DFT results

Formula, Symmetry, Theory, Result
Ce₂Tl₅Br₁₂, C2/m, r2SCAN+U, "Br 4p orbital occupancy per atom 5.3; bromine 4p band centre (filled states only, valence band top at zero) -2.27 eV"
YRb₂CsI₆, R3, r2SCAN+rVV10, "Cs 5p orbital occupancy per atom 6.0; cesium 5p band centre (filled states only, valence band top at zero) -7.06 eV; Rb 4p orbital occupancy per atom 6.0; rubidium 4p band centre (filled states only, valence band top at zero) -9.66 eV; Y 4d orbital occupancy per atom 1.7; I 5p orbital occupancy per atom 5.6"
K₂[B(OH)₃](C₂O₄), Pnma, r2SCAN+rVV10, "K 3p orbital occupancy per atom 6.0; potassium 3p band centre (filled states only, valence band top at zero) -11.23 eV; H 1s orbital occupancy per atom 0.4; hydrogen 1s band centre (filled states only, valence band top at zero) -7.41 eV; B 2p orbital occupancy per atom 1.1; boron 2p band centre (filled states only, valence band top at zero) -5.24 eV"
Pd₂ZrSc, P4/mmm, DFT (r2SCAN), Sc 3d orbital occupancy per atom 1.7; occupied Sc 3d band center relative to the Fermi level -2.54 eV; Zr 4d orbital occupancy per atom 2.9; occupied Zr 4d band center relative to the Fermi level -2.22 eV; Pd 4d orbital occupancy per atom 9.2; occupied Pd 4d band center relative to the Fermi level -3.73 eV
SnGa₅Y₃O₁₄, P321, DFT (r2SCAN), "Y 4d orbital occupancy per atom 1.1; yttrium 4d band centre (filled states only, valence band top at zero) -2.22 eV; Ga 4s orbital occupancy per atom 0.5; gallium 4s band centre (filled states only, valence band top at zero) -5.07 eV; Ga 4p orbital occupancy per atom 0.8; gallium 4p band centre (filled states only, valence band top at zero) -2.99 eV"
half-Heusler IrZrSb, -, DFT (r2SCAN), "Sb 5p orbital occupancy per atom 3.5; antimony 5p band centre (filled states only, valence band top at zero) -3.48 eV"
Al₂GaAs₃, Cc, DFT (r2SCAN), "Ga 4s orbital occupancy per atom 1.1; gallium 4s band centre (filled states only, valence band top at zero) -6.72 eV; Ga 4p orbital occupancy per atom 1.8; Al 3p orbital occupancy per atom 1.7; As 4s orbital occupancy per atom 1.4; arsenic 4s band centre (filled states only, valence band top at zero) -10.81 eV"
Cr₄Cs₂O₁₃, P2₁/c, DFT (r2SCAN), "Cs 5p orbital occupancy per atom 6.0; cesium 5p band centre (filled states only, valence band top at zero) -5.44 eV; Cr 3d orbital occupancy per atom 3.9; chromium 3d band centre (filled states only, valence band top at zero) -3.80 eV; O 2p orbital occupancy per atom 4.6; oxygen 2p band centre (filled states only, valence band top at zero) -2.36 eV"
Gd2W4O15, P-1, DFT (r2SCAN), "Gd 5d orbital occupancy per atom 1.1; gadolinium 5d band centre (filled states only, valence band top at zero) -2.94 eV; Gd 4f orbital occupancy per atom 7.0; gadolinium 4f band centre (filled states only, valence band top at zero) -2.14 eV; W 5d orbital occupancy per atom 3.1; tungsten 5d band centre (filled states only, valence band top at zero) -3.65 eV"
Al₂₀V₂Eu, Fd-3m, DFT (r2SCAN), Eu 5d orbital occupancy per atom 2.5; occupied Eu 5d band center relative to the Fermi level -3.37 eV; Eu 4f orbital occupancy per atom 6.8; occupied Eu 4f band center relative to the Fermi level -0.83 eV; V 3d orbital occupancy per atom 4.3; occupied V 3d band center relative to the Fermi level -2.12 eV
Cr₈WTa₃, P3m1, DFT (r2SCAN), Ta 5d orbital occupancy per atom 3.9; occupied Ta 5d band center relative to the Fermi level -2.55 eV; W 5d orbital occupancy per atom 4.9; occupied W 5d band center relative to the Fermi level -2.73 eV; Cr 3d orbital occupancy per atom 5.2; occupied Cr 3d band center relative to the Fermi level -2.20 eV
NbLiCs₂Se₄, Fddd, r2SCAN+rVV10, "Cs 5p orbital occupancy per atom 6.0; cesium 5p band centre (filled states only, valence band top at zero) -7.67 eV; Nb 4d orbital occupancy per atom 4.0; Se 4p orbital occupancy per atom 4.8; selenium 4p band centre (filled states only, valence band top at zero) -1.42 eV"
CsGeIBr₂, P4/mmm, r2SCAN+rVV10, "Cs 5p orbital occupancy per atom 6.0; cesium 5p band centre (filled states only, valence band top at zero) -8.78 eV; Ge 4s orbital occupancy per atom 1.9; germanium 4s band centre (filled states only, valence band top at zero) -7.65 eV; Ge 4p orbital occupancy per atom 1.8; I 5p orbital occupancy per atom 5.3"
La₈O₅N₃, R-3m, DFT (r2SCAN), La 5d orbital occupancy per atom 1.6; occupied La 5d band center relative to the Fermi level -3.04 eV; La 4f orbital occupancy per atom 0.2; occupied La 4f band center relative to the Fermi level -2.94 eV; O 2p orbital occupancy per atom 4.8; occupied O 2p band center relative to the Fermi level -5.04 eV
SrAg2VS4, I222, DFT (r2SCAN), Ag 4d orbital occupancy per atom 9.8; occupied Ag 4d band center relative to the Fermi level -4.30 eV; V 3d orbital occupancy per atom 3.6; occupied V 3d band center relative to the Fermi level -2.74 eV; S 3p orbital occupancy per atom 4.9; occupied S 3p band center relative to the Fermi level -3.49 eV
C₁₁H₉CdN₇O₄, P-1, r2SCAN+rVV10, "Cd 4d orbital occupancy per atom 10; cadmium 4d band centre (filled states only, valence band top at zero) -6.47 eV; C 2p orbital occupancy per atom 2.7; carbon 2p band centre (filled states only, valence band top at zero) -5.13 eV; O 2p orbital occupancy per atom 4.5; oxygen 2p band centre (filled states only, valence band top at zero) -3.78 eV"
AgTlB₂Cl₈, R-3, r2SCAN+rVV10, "Tl 6s orbital occupancy per atom 2.0; thallium 6s band centre (filled states only, valence band top at zero) -2.94 eV; Tl 6p orbital occupancy per atom 0.7; Ag 4d orbital occupancy per atom 9.9; silver 4d band centre (filled states only, valence band top at zero) -1.49 eV; B 2p orbital occupancy per atom 2.1"
TiNb3V8, P3m1, DFT (r2SCAN), Ti 3d orbital occupancy per atom 2.8; occupied Ti 3d band center relative to the Fermi level -0.95 eV; Nb 4d orbital occupancy per atom 4.3; occupied Nb 4d band center relative to the Fermi level -1.49 eV; V 3d orbital occupancy per atom 4.0; occupied V 3d band center relative to the Fermi level -1.23 eV
InTl₃Br₄, I4/mmm, r2SCAN+rVV10, "Br 4p orbital occupancy per atom 5.4; bromine 4p band centre (filled states only, valence band top at zero) -2.84 eV"
Rh2PdSn, I4/mmm, DFT (r2SCAN), Rh 4d orbital occupancy per atom 8.4; occupied Rh 4d band center relative to the Fermi level -2.27 eV; Pd 4d orbital occupancy per atom 9.2; occupied Pd 4d band center relative to the Fermi level -3.03 eV; Sn 5s orbital occupancy per atom 1.3; occupied Sn 5s band center relative to the Fermi level -8.24 eV
C₈H₈CuN₁₄O₄, P2₁/c, r2SCAN+rVV10, "Cu 3d orbital occupancy per atom 9.3; copper 3d band centre (filled states only, valence band top at zero) -2.04 eV; C 2p orbital occupancy per atom 2.2; carbon 2p band centre (filled states only, valence band top at zero) -5.98 eV; O 2p orbital occupancy per atom 4.7; oxygen 2p band centre (filled states only, valence band top at zero) -4.15 eV"
AlTa₅, Cmmm, DFT (r2SCAN), Ta 5d orbital occupancy per atom 4.0; occupied Ta 5d band center relative to the Fermi level -1.82 eV; Al 3p orbital occupancy per atom 2.4; occupied Al 3p band center relative to the Fermi level -2.83 eV
Er2O2(CN2), P-3m1, DFT (r2SCAN), "Er 5d orbital occupancy per atom 1.2; erbium 5d band centre (filled states only, valence band top at zero) -3.01 eV; C 2p orbital occupancy per atom 1.9; carbon 2p band centre (filled states only, valence band top at zero) -4.59 eV; O 2p orbital occupancy per atom 4.9; oxygen 2p band centre (filled states only, valence band top at zero) -2.20 eV"
KGe₃As₃, Pnma, r2SCAN+rVV10, "K 3p orbital occupancy per atom 6.0; potassium 3p band centre (filled states only, valence band top at zero) -14.84 eV; Ge 4s orbital occupancy per atom 1.5; germanium 4s band centre (filled states only, valence band top at zero) -8.50 eV; Ge 4p orbital occupancy per atom 2.5; As 4s orbital occupancy per atom 1.6"
Co₃Cu₆Y₃Ba₆O₂₂, P2/m, r2SCAN+U, Co 3d orbital occupancy per atom 6.9; occupied Co 3d band center relative to the Fermi level -4.51 eV; O 2p orbital occupancy per atom 5.1; occupied O 2p band center relative to the Fermi level -2.54 eV
C5H9N3O, P21/c, r2SCAN+rVV10, "N 2p orbital occupancy per atom 3.6; nitrogen 2p band centre (filled states only, valence band top at zero) -5.12 eV"
Zn₂AuMg₆, P-3m1, DFT (r2SCAN), Au 5d orbital occupancy per atom 9.8; occupied Au 5d band center relative to the Fermi level -5.19 eV; Zn 3d orbital occupancy per atom 10; occupied Zn 3d band center relative to the Fermi level -7.64 eV
ZnNi₂Ce, P6₃/mmc, DFT (r2SCAN), Zn 3d orbital occupancy per atom 9.9; occupied Zn 3d band center relative to the Fermi level -7.47 eV
La3Ag4Ga2, C2/m, DFT (r2SCAN), La 5d orbital occupancy per atom 2.2; occupied La 5d band center relative to the Fermi level -2.09 eV; La 4f orbital occupancy per atom 0.2; occupied La 4f band center relative to the Fermi level -1.50 eV; Ag 4d orbital occupancy per atom 9.7; occupied Ag 4d band center relative to the Fermi level -5.10 eV
Rb4PtO4, C2/m, DFT (r2SCAN), "Rb 4p orbital occupancy per atom 5.9; rubidium 4p band centre (filled states only, valence band top at zero) -11.19 eV; Pt 5d orbital occupancy per atom 7.7; platinum 5d band centre (filled states only, valence band top at zero) -4.20 eV; O 2p orbital occupancy per atom 5.1; oxygen 2p band centre (filled states only, valence band top at zero) -2.56 eV"
Cu₂O, Fd-3m, DFT (r2SCAN), "Cu 3d orbital occupancy per atom 9.6; copper 3d band centre (filled states only, valence band top at zero) -1.72 eV; O 2p orbital occupancy per atom 5.2; oxygen 2p band centre (filled states only, valence band top at zero) -6.17 eV"
Ni5Ge2, P63cm, DFT (r2SCAN), Ni 3d orbital occupancy per atom 8.9; occupied Ni 3d band center relative to the Fermi level -1.97 eV; Ge 4s orbital occupancy per atom 1.5; occupied Ge 4s band center relative to the Fermi level -9.98 eV; Ge 4p orbital occupancy per atom 3.2; occupied Ge 4p band center relative to the Fermi level -4.64 eV